Compound, Space group, Method, Remark, Electron effective mass m* [mₑ]
ScKF4, P4/mmm, rev-vdW-DF2, doubtful, 3.25
MgP2O6, P-31m, EV93, -, 0.49
rhombohedral ScCd3AlO6, "R3m, no. 160", LDA, -, 0.24
Rb2SnCl6, P-3m1, PBEsol, -, 0.60
tetragonal ordered LiIn0.5Al0.5Se2, "I-4, no. 82", r2SCAN, -, 0.30
monoclinic LuSbO4, "P2/c, no. 13", AM05, -, 0.35
rhombohedral BaPbTe2, "R-3m, no. 166", r2SCAN, -, 0.24
triclinic LiCuZnSnS2Se2, "P1, no. 1", LDA, -, 0.11
orthorhombic ordered Mg0.2Hg0.4Cd0.4S, "Imm2, no. 44", r2SCAN, -, 0.14
Ta3NbNi4Ga4, P-43m, rSCAN, -, 0.36
orthorhombic ordered AlP0.25As0.75, "Pmm2, no. 25", r2SCAN, -, 0.31
tetragonal ordered Rb0.5K1.5S, "P-4m2, no. 115", r2SCAN, -, 0.37
YRhTe, F-43m, OFR2, -, 0.15
orthorhombic CsRbLi4F6, "Cmmm, no. 65", PBEsol+D3(BJ), -, 0.55
monoclinic Zn2GeSeS3, "Cm, no. 8", PBEsol, -, 0.25
tetragonal Cs2PtF4Cl2, "I4/mmm, no. 139", MGGAC, -, 0.99
triclinic ordered NaIn0.5Al0.5Se0.5S1.5, "P1, no. 1", PBEsol, -, 0.28
CsGaTe2, P-1, r2SCAN, -, 0.60
tetragonal NaAgPo, "P4/nmm, no. 129", HSE06, doubtful: the gap is so narrow that the bands may be inverted, 0.04
orthorhombic ordered In0.2Al0.8N, "Imm2, no. 44", r2SCAN, -, 0.31
cubic ScPdAs, "F-43m, no. 216", LDA (VWN), doubtful, 0.24
tetragonal Cu2HgTiSe4, "I-42m, no. 121", HSE06, doubtful, 0.64
InAl3PSb3, Pmm2, WC, -, 0.09
monoclinic ordered BiPTe2I0.5Br1.5, "Cm, no. 8", rVV10, -, 0.31
tetragonal LiAgSO4, "I-4, no. 82", r2SCAN, -, 0.62
trigonal BeZn3S3Te, "P3m1, no. 156", BEEF-vdW, -, 0.17
trigonal ordered Mg0.25Cd0.25Hg0.5Se, "P3m1, no. 156", r2SCAN, -, 0.04
rhombohedral LiMgBi, "R-3m, no. 166", PBEsol, -, 0.05
tetragonal AgScGeO4, "I-4, no. 82", TASK, -, 0.65
rhombohedral Au2TlBiCl6, "R-3, no. 148", r2SCAN, doubtful: it relaxed to a cell whose proportions differ from the given one's by over 8%, 0.53
trigonal BaTiWO6, "P312, no. 149", MS1, doubtful, 2.42
orthorhombic Sr2Ca2AsS2Cl, "Imm2, no. 44", r²SCAN+D3(BJ)-ATM, doubtful, 0.42